First-principles data

| Compound | Symmetry | System | Method | Result |
|---|---|---|---|---|
| monoclinic SnGe$_{2}$Te$_{3}$ | Cm | -3% (100) biaxial strain | DFT (PBE) | longest Te bond length in the first coordination shell 3.607 Å; strain perpendicular to the (100) plane 1.360 % |
| orthorhombic VTi$_{3}$Si$_{2}$Ge$_{2}$ | Pmmm | -1.6% (001) biaxial strain | PET-MAD-S 1.6 (machine-learned potential) | average volume per atom 14.5 Å3/atom |
| BiSb3SeTe5 | Cm | +0.8% biaxial strain in the (010) plane | PBE+D3(BJ) | longest Sb bond length in the first coordination shell 3.226 Å; strain perpendicular to the (010) plane -0.461 % |
| rutile VO$_{2}$ | - | +2.4% biaxial strain in (001), no Poisson relaxation | revTPSS | net magnetization 0.33 μ_B/atom |